DFT results

InGaZnO4 (amorphous, low density, 5.53 g/cm³), O atom (bonded to 1 In, 2 Ga and 1 Zn; to 1 In, 1 Ga and 1 Zn without the defect; 3.44 Å from the defect) at interstitial H (charge -1; as a hydroxyl; nearest metals In at 2.6 Å, Ga at 2.6 Å, Ga at 3.1 Å, In at 3.3 Å and Ga at 3.4 Å)
functional: DFT (r2SCAN)
remark: not checked against measurements; a learned potential made the glass; metals trap two of the electrons, and in HSE06 such forms are almost never as stable as charge +1; without the cell's charged background, about 0.2 eV higher per unit of positive charge; with the core hole its sign may differ
O 1s XPS binding energy shift (initial-state approximation) referenced to the mean of all O sites in the defect-free film: 0.54 eV
O 1s binding energy shift without final-state effects, relative to the same atom in the absence of the defect: 0.57 eV